Computed values

BaLaNiSbO6 (Cm), at 4 GPa by PBEsol (remark: doubtful) -> electron effective mass 1.64 m_e
24R-silicon carbide by LAK -> electron effective mass 0.48 m_e [experiment: SiC (α, wurtzite, P63mc): electron mass = 0.6 m_e]
C14H24Sn2 (C2/m) by HISS (remark: doubtful) -> electron effective mass 2.22 m_e
Ga2AlBN4 (P-6m2) by vdW-DF3-opt1 -> electron effective mass 0.33 m_e
Ba2HfGeO6 (P4/mmm) by r2SCAN (remark: doubtful) -> electron effective mass 0.41 m_e
HgCd2SSe2 (Imm2) by HISS+SOC -> electron effective mass 0.11 m_e
C6H8N2O3 (C2/c), at 3 GPa by rVV10 (remark: doubtful) -> electron effective mass 3.26 m_e
C8H7IO2Ru (P-1) by rVV10 -> electron effective mass 1.90 m_e